Simulation summary

Q: What does HSE06 hybrid DFT give for the V-Cr compound VCr8 (I4/mmm) (remark: doubtful: it includes the strain energy of another functional's geometry)?
A: The formation enthalpy is 0.87 eV per atom.

Task: estimate the OFR2 result for ordered FeCo2In0.25Ga0.75 (Pm-3m) (remark: doubtful: it includes the strain energy of another functional's geometry).
Answer: E_mix (ref. FeCo2Ga and FeCo2In, both Fm-3m) 9.727 meV per atom

Task: estimate the r2SCAN+rVV10 result for a sheet of CoSI (C2/m) (layer number N = 1).
Answer: calculated electronic band gap 0.77 eV

Task: estimate the GAM result for a neutral vacant Fe site (next to 8 Fe) in Fe-Pt compound Fe7Pt (Im-3m) (32 atoms/cell).
Answer: near-Fermi-level density of states (DOS, window half-width ≈ 0.4 eV) 0.705 states/eV per atom, spin polarization near the Fermi level -62.84 %, cell spin magnetic moment 78.13 μB and highest spin magnetic moment among all atomic sites 2.957 μB

Q: What does r2SCAN meta-GGA give for a neutral Si-on-C antisite (site 2 of 3) in Si5C3 (P3m1) (32-atom cell)?
A: The mean radial displacement of the defect's first coordination shell (positive outward) is 0.269 angstrom and the largest displacement of a host atom is 0.648 angstrom.

Q: What does PET-OMat-S (machine-learned potential) give for the Mo-Pt compound MoPt4 (I4/m)?
A: The bulk modulus B is 258 GPa.

Q: What does DFT (PBEsol) give for a neutral vacant N site in U2AsN2 (P-3m1) (30 atoms/cell)?
A: The near-Fermi-level density of states (DOS, window half-width ≈ 0.4 eV) is 1.833 states/eV per atom, the spin polarization near the Fermi level is 57.94 %, the cell spin magnetic moment is 18.23 μB and the highest spin magnetic moment among all atomic sites is 1.251 μB.

Q: What does rev-vdW-DF2 give for a neutral In-on-Zn antisite (site 2 of 2) in MgRh4Zn2In (P4/mmm) (32-atom cell, from the pure elements) (remark: doubtful: it includes the strain energy of another functional's geometry)?
A: The defect formation energy is 0.16 eV.